Calculated properties

According to SevenNet-0+D3(BJ) (machine-learned potential), Zn5Se3Te2 [Imm2, #44] has a modulus of rigidity (Hill average) of 16.07 GPa, an E_Hill of 44.12 GPa, a Poisson's ratio (Voigt–Reuss–Hill average) of 0.373, a polycrystalline longitudinal sound velocity of 3.805 km/s, a shear sound speed (polycrystalline) of 1.713 km/s and an elastic Debye temperature θD of 197.2 K.